{"formula": "bare Mo(110) versus AlN(0001), with NH2 on three in four of the top Al atoms and NH3 on the rest", "case": "initial uptake of MoCl5 after the inhibitor pyridine (100 Pa; a full layer wherever it stays), 10 Pa precursor partial pressure", "xc": "transition-state theory on optB88-vdW//r²SCAN+rVV10 (no better than guessing on published processes)", "remark": "r2SCAN+rVV10 missed its lab check on sticking probabilities; first steps on ideal surfaces, not a film's selectivity; the limits are for a further step that takes 1 s or no time; this approach missed its lab check on selectivity; uptake on AlN may be too low; uptake on Mo(110) may be too high", "lower estimate of log10 of the relative uptake rate, Mo(110) vs. AlN, at T = 400 °C": -3.3, "lower estimate of log10 of the relative uptake rate, Mo(110) vs. AlN, at T = 550 °C": -5.1, "upper limit of log10 of the uptake rate on Mo(110) over that on AlN at 400 °C": 3.4, "upper limit of log10 of the uptake rate on Mo(110) over that on AlN at 550 °C": 3.6}